Simulation summary

Formula	System	Functional	Remark	net GPC (Ir, 100 °C) [atoms/nm²]
thermal ALD of iridium films on Ir(100) from the β-diketonate precursor Ir(acac)(CO)2 with B2H6 as the second reactant	doses: 10 Pa for 2 s then 100 Pa for 10 s, with 5 s purges, acac: acetylacetonate	a mean-field microkinetic model on RPBE//rev-vdW-DF2 (worse than guessing on published processes)	this model missed its lab check; the model has no sink for the precursor's carbon, so any that stays limits growth; saturation is unsure, as dense layers rebuild the surface; no growth of Ir, with solid B6O favoured; that may be false, as this functional puts deposition too far uphill	0.00